Y₂ScCu₄Ge₄ (Immm) was studied in r2SCAN, where its free-carrier plasma frequency equals 3.20 eV, its r.m.s. Fermi speed equals 5.92 ×10⁵ m/s, its product of resistivity and mean free path equals 30.3 ×10⁻¹⁶ Ω m², its lowest Drude plasma frequency equals 2.43 eV, its maximum plasma frequency equals 4.01 eV and its ρ × λ (best axis) equals 21.0 ×10⁻¹⁶ Ω m².
Within r2SCAN, Mg3In2Sn3 (C2) is found to have a free-carrier plasma frequency of 5.72 eV, a r.m.s. Fermi speed of 8.74 ×10⁵ m/s, a product of resistivity and mean free path of 14.1 ×10⁻¹⁶ Ω m², a lowest Drude plasma frequency of 4.73 eV, a maximum plasma frequency of 6.38 eV and a ρ × λ (best axis) of 11.9 ×10⁻¹⁶ Ω m².